Calculated properties

Q: What does DFT (PBE) give for Nb3Ta (Fm-3m)?
A: The bulk modulus K is 177 GPa.